First-principles data

Within r2SCAN, the (20-1) surface of CaV2O6 (calcium metavanadate) in C2/m (O-terminated, with V beneath, from the bulk band edges) is found to have an ionization potential (IP) of 8.92 eV.
Within r2SCAN, the (20-1) surface of Y2Si9B36C in Cm (terminated by a half layer of Y, with Si3B3C beneath, from the bulk band edges) is found to have an ionization potential (IP) of 4.84 eV.